{"compound": "magnesium orthostannate (100) surface", "space_group": "P4₁22", "system": "outermost layer Mg (out of Mg₂O₂), subsurface 2 O", "method": "r²SCAN", "specific surface energy [J/m^2]": 1.82}
{"compound": "LiBa₂ReN₄", "space_group": "P2₁/m", "system": "Hᵢ center, defect formation energy minimized over growth conditions", "method": "r2SCAN with HSE06 band edges", "remark": "further charges may be stable", "formation energy in the +1 charge state with the Fermi level at the valence band maximum [eV]": -0.95, "formation energy in the -1 charge state with the Fermi level at the valence band maximum [eV]": 3.64}